Formula	Symmetry	Case	Theory	Net moment [μB per atom]
Mn2Ni2N	Cmmm	-	PBEsol	1.16
TiNbCo4	F-43m	-	r²SCAN	0.89
CoCd₃O₄	Pm, no. 6	-	LDA	0.00
hexagonal FeTe	-	starting from the orthorhombic Pnma phase	LDA	0.63
Lu₃Cr₂Si₃	Cmcm, no. 63	-	PBE	0.55
C15 TaCo2	Fd-3m	+3.6% uniaxial strain along [001]	LDA	0.17
MnFe₂Pd₄Ni₅	Pmm2, no. 25	-	WC	1.18
V₂WTiO₈	Pm, no. 6	at the lattice parameters of Nb₂WTiO₈	TPSS	0.29